DFT results

Within transition-state theory on r²SCAN+rVV10, the reaction Si2H6(g) → Si2H5* + H* (dissociative adsorption) at the two atoms of one dimer (bare Si and bare Si) on clean 2×1 surface of pseudomorphic Si0.5Ge0.5(001) with the Si in-plane lattice parameter (in-plane strain −2.0%) (2.36 nm² cell) (remark: this method missed its lab check on barriers; one random arrangement of the alloy) is found to have a log10 of the rate constant in s⁻¹ from the adsorbed state at 800 °C of 11.1 and a log10 of the rate constant in s⁻¹ from the adsorbed state at 1000 °C of 11.2.

Within transition-state theory on rev-vdW-DF2//r²SCAN+rVV10, the reaction SiH2Cl* → SiH2* + Cl* (decomposition of an adsorbed fragment; the group's Cl moves to a surface Si atom that is three or more bonds from its site, and its Si atom bonds to a surface Si atom that is two bonds from its site) at the two atoms of one dimer (Si-SiH2Cl and Si-Cl) on otherwise clean Si (001)-2×1 surface with +1.5% in-plane lattice strain (2.44 nm² cell) (remark: r2SCAN+rVV10 missed its lab check on barriers; a bare dimer is flat rather than buckled in some state; on this stretched face a flat dimer may be lower; the path was followed in a higher electronic state) is found to have a base-10 logarithm of the rate constant (s⁻¹) at 400 °C, with the start of the path as the reference state of 6.5, a base-10 logarithm of the rate constant (s⁻¹) at 600 °C, with the start of the path as the reference state of 7.8, a base-10 logarithm of the rate constant (s⁻¹) at 800 °C, with the start of the path as the reference state of 8.6 and a base-10 logarithm of the rate constant (s⁻¹) at 1000 °C, with the start of the path as the reference state of 9.2.

Within transition-state theory on r²SCAN+rVV10, the etch step (*CH2)2(*O)SiF + HF(g) + H2O(g) → (*CH2)(*O)SiF2 + *CH3 + H2O(g) (HF breaking the Si-C back bond, with H2O as the proton's relay; CH2 in place of two of the site's O neighbours) on α-cristobalite SiO2(101) with 4.9 single silanols per nm² (1.63 nm² cell) (remark: this method missed its lab check on barriers) is found to have a log10 of the rate constant (s⁻¹) from the adsorbed state at 25 °C of -21.7, a log10 of the rate constant (s⁻¹) from the adsorbed state at 250 °C of -7.3 and a log10 of the rate constant (s⁻¹) from the adsorbed state at 600 °C of 0.4.